Simulation summary

Compound, Symmetry, Case, Theory, Result
TiPdPb, F-43m, -, r2SCAN+rVV10, crystal density 9.86 g/cc; decomposition energy ΔEd (compound minus competing phases) -2 meV/atom; cohesive energy Ec 4.53 eV atom⁻¹
YNi4As2, P42/mnm, "(001) surface, no spin", r2SCAN, workfunction 4.2 eV
Ag2HgO2, #96, H_i center, a hydrogen-like model (on r2SCAN's band mass), ionisation energy of the defect's deepest level with respect to the closer band edge 0.20 eV; donor level below the CBM 0.20 eV
TaON, Pca21, (100) surface, r2SCAN, γ_surf 1.6 J m-2